Simulation summary

When the O3 adsorbate on Ir(211) precovered with ethylcyclopentadienyl at an areal density of 1.6 nm⁻² (supercell area of 1.82 nm²) is calculated with rev-vdW-DF2 (remark: includes a transfer of charge that depends on the cell, and is probably overstated; an adsorbed state may be short-lived; only a state on top of the layer, and a chemisorbed one may have been missed; it may split as it lands), the maximum O-O bond length within the adsorbate is 1.33 Å.